DFT results

Within DFT-r2SCAN, AgAu$_{2}$Ba$_{8}$N in No. 65 is found to have an interband part of Im ε(ω) at a photon energy of 3 eV of 3.4 and an interband part of Im ε(ω) at a photon energy of 5 eV of 3.5. Within DFT-r2SCAN, TeY$_{2}$Zn$_{2}$ in No. 166 is found to have a first-neighbor distance r(Zn–Zn) of 2.45 Å, a closest Y–Zn contact distance of 3.07 Å and a closest Y–Te contact distance of 3.14 Å. AlCrP in No. 107 was studied in DFT-r2SCAN, where its EFG tensor eigenvalue V$_{zz}$ for Cr equals -1.82 ×10²¹ V/m², its η$_{Q}$(Cr) equals 0.00, its magnitude of the Cr quadrupole coupling constant equals 6.59 MHz, its position of the highest-frequency peak in the chromium NQR spectrum equals 3.29 MHz, its EFG tensor eigenvalue V$_{zz}$ for Al equals -2.18 ×10²¹ V/m² and its η$_{Q}$(Al) equals 0.00. Ba2Ti3Ru4O18 in P21/c was studied in DFT-r2SCAN, where its mean Ba Bader volume equals 22.6 Å³, its mean Ti Bader volume equals 6.9 Å³, its mean Ru Bader volume equals 9.7 Å³ and its mean O Bader volume equals 12.2 Å³. Within r2SCAN+rVV10, Ag$_{3}$Pt$_{3}$Te$_{8}$ in No. 166 is found to have a mean Ag Bader volume of 23.4 Å³, a mean Pt Bader volume of 20.9 Å³ and a mean Te Bader volume of 30.8 Å³. AuAsTe2 in P2 was studied in r2SCAN+rVV10, where its electron effective mass parallel to the layers equals 0.31 m0, its electron DOS mass m$_{de}$ equals 0.94 m0, its N$_{c}$ at 300 K equals 2.3e+19 per cm³, its energy difference between the first and second conduction bands equals 0.14 eV, its hole mass equals 0.19 m0 and its hole mass m$_{h}$ along the layers equals 0.13 m0. CaFeP in No. 129 was studied in r2SCAN+rVV10, where its density of states at the Fermi level equals 0.11 per eV per atom. Br$_{3}$CoLa$_{6}$Pt$_{2}$ in No. 12 was studied in r2SCAN+rVV10, where its magnetic moment on the cobalt atom equals -0.31 μB.